Calculated properties

Within HSE06 (partly with r2SCAN force constants) + T-matrix, C_i in aluminium nitride (charge state +2) (remark: not checked against measurements; the defect's scattering is probably a little low; a weak resonance can come from the cell's size; from a small supercell, whose images affect the defect strongly; rough, as a distortion around the defect is nearly unstable) is found to have a frequency of resonant phonon scattering of 3.0 THz.
Fe_Si in 4H-carborundum in P63mc, hexagonal (4H, hexagonal silicon site, neutral charge state) was studied in HSE06 (partly with r2SCAN force constants) + T-matrix (remark: not checked against measurements; from a small supercell, whose images affect the defect strongly), where its frequency of resonant phonon scattering equals 6.9 THz.
Within r2SCAN + T-matrix, F_C in diamond (carbon) (q = +2, 1 unpaired spin) (remark: not checked against measurements; leaves out scattering by the defect's spin or reorientation) is found to have a frequency of resonant phonon scattering of 8.9 THz.
Within HSE06 (partly with r2SCAN force constants) + T-matrix, S_Si in elemental silicon (q = +1, 1 unpaired spin) (remark: not checked against measurements; leaves out scattering by the defect's spin or reorientation; from a small supercell, whose images affect the defect strongly) is found to have a frequency of resonant phonon scattering of 2.4 THz.